Simulation summary

Compound; Space group; System; Method; Remark; Result
AuBaMg; P-62m; (10-10) slab, slab thickness = 7.0 Å; HSE06; doubtful: it includes the strain energy of another functional's geometry; surface energy per unit area 0.57 J/m2
monoclinic germania; -; (001) slab, slab thickness = 9.6 Å; HISS; -; ionization potential 9.57 eV
In3NP2; Cm; As substituting for N (site 2 of 2), 1 in 6; r2SCAN; -; "unit cell dimension a 17.28 Å; unit-cell edge length b 4.002 Å; c 8.058 Å; mean dopant–neighbour distance over the 4 closest atoms 2.609 Å; ΔV/V (per-atom volumes) 3.414 %"
Hg2MgSSe2; Cmc2_1; (010) slab, slab thickness = 10.9 Å; PET-OMAD-S (machine-learned potential); -; surface energy per unit area 0.27 J/m2
Cd3Hg2Mg2S8Zn; Pm; -; r2SCAN; -; atomic volume 24.1 Å3/atom
Al3La3PdSi2; P31m; neutral Si-on-Al antisite (Si_Al), 27-atom supercell, elemental reference states; PBEsol; -; formation energy 0.17 eV
AuIn2Pd9; P4/mmm; neutral Pd monovacancy (V_Pd) (site 2 of 4), 24-atom supercell, elemental reference states; r2SCAN; -; formation energy 1.06 eV
H4La2Te; R-3m; P-for-Te substitution (P_Te), dopant: P, 14.3%; HSE06; doubtful: the cells may be in different spin or electronic states, so their differences needn't come from the stated change; "calculated widest DOS gap near the Fermi level EF 1.900 eV; calculated HOMO-LUMO gap 0.549 eV"
chalcopyrite-type ZGP; -; Bi-for-Ge substitution (Bi_Ge), substituted fraction x = 1/16; vdW-DF; doubtful: it includes the strain energy of another functional's geometry; substitution energy 1.78 eV
CoNi3Pt2; P3m1; (11-20) slab, slab thickness = 7.9 Å; PBEsol; -; magnetic moment per atom 0.79 μB per atom
2H-CuAlO2; P63/mmc; Ag substituting for Al, 1 in 8; HSE06; doubtful: the run may have ended in a false, metastable or unconverged electronic or spin state; "calculated widest DOS gap near the Fermi level EF 2.223 eV; calculated HOMO-LUMO gap 0.000 eV; total spin moment ms of the cell 0.500 Bohr magnetons; highest spin magnetic moment among all atomic sites 0.209 Bohr magnetons"
C6Ge3Sn; R3m; -; HSE06; doubtful: it includes the strain energy of another functional's geometry; formation energy from the elements 1.11 eV/atom
Sb2Se2Te; R-3m; Ag-for-Sb substitution (Ag_Sb), substituted fraction x = 1/14; rVV10; -; "unit cell dimension a 4.197 Å; c 29.14 Å; mean dopant–neighbour distance over the 6 closest atoms 2.986 Å; ΔV/V (per-atom volumes) -2.166 %"
Ca4N4Ti; P-1; Bi-for-Ti substitution (Bi_Ti), substituted fraction x = 1/4; PBEsol; -; "total spin moment ms of the cell 1 Bohr magnetons; highest spin magnetic moment among all atomic sites 0.327 Bohr magnetons"
I5Na4Tl; Immm; (010) slab, slab thickness = 6.6 Å; HSE06; -; EA 1.85 eV
HfZrSSe3; P3m1; neutral S vacancy (next to 3 Zr), 48-atom cell, from the pure elements; SevenNet-0+D3(BJ) (machine-learned potential); -; formation energy 3.21 eV
Co5Fe4HfZr2; P1; -; PBEsol; -; formation energy from the elements -0.27 eV/atom
Pd8CuAuIn6; I4/mmm; -; SevenNet-l3i5 (machine-learned potential); -; formation energy from the elements -0.45 eV/atom
Ag2CaCu9; C2/m; neutral Ag-on-Cu antisite (Ag_Cu) (site 1 of 3), 36-atom supercell, elemental reference states; PBEsol; -; formation energy 0.42 eV
Cu3Se2Tl; C2/m; (110) slab, slab thickness = 11.1 Å; PBEsol; -; EA 3.96 eV
NaBaIrH6; F-43m; Mn substituting for Ir, 1 in 4; PBEsol+SOC; -; "total spin moment ms of the cell 2 Bohr magnetons; highest spin magnetic moment among all atomic sites 2.056 Bohr magnetons; highest atom-resolved orbital moment mL in absolute value 0.285 Bohr magnetons"
Pt7Rh2; P-31m; (10-10) slab, slab thickness = 8.2 Å; PBEsol; -; density of states N(E) averaged over approximately EF ± 0.2 eV 1.946 states/eV per atom
B5H3O11Sr2; C2; neutral B monovacancy (V_B) (site 1 of 3), 42-atom supercell, elemental reference states; r²SCAN+D3(BJ); doubtful: it includes the strain energy of another functional's geometry; formation energy 10.99 eV
NiPd2Sn4; R-3m; (10-11) slab, slab thickness = 10.8 Å; MACE-MPA-0 (machine-learned potential); -; surface energy per unit area 0.67 J/m2
Ga2Mg; I4/mmm; Al-for-Mg substitution (Al_Mg), substituted fraction x = 1/9; r²SCAN-L; doubtful; density of states N(E) averaged over approximately EF ± 0.4 eV 0.388 states/eV per atom
V5BGe3; P63/mcm; Cr substituting for V (8-fold site), 1 in 20; LDA; -; density of states N(E) averaged over approximately EF ± 0.4 eV 0.798 states/eV per atom
C2Hf7N2Ti; Pmm2; -; HSE12; -; density of states N(E) averaged over approximately EF ± 0.4 eV 0.325 states/eV per atom
L12 PuPd3; Pm-3m; -; OFR2; doubtful: it includes the strain energy of another functional's geometry; formation energy from the elements -0.14 eV/atom
rock-salt scandium monosulfide; -; Mn-for-Sc substitution (Mn_Sc), substituted fraction x = 1/16; PBEsol; -; substitution energy 3.00 eV
MgTi4O8; F-43m; (001) surface, 4.2 Å film; PBEsol+DMFT; -; "largest long-lived d-shell local moment in the paramagnetic state 0.236 Bohr magnetons; largest instantaneous d-shell magnetic moment 1.267 Bohr magnetons; quasiparticle mass enhancement factor m*/mb 1.499"
CaMgIn; Pnma; (001) surface, 17.5 Å film; r²SCAN+SOC; doubtful: it includes the strain energy of another functional's geometry; surface energy per unit area 0.84 J/m2
MoS6V2; C2/m; two-dimensional (2D) nanosheet, 1L; r2SCAN; -; electron work function 5.77 eV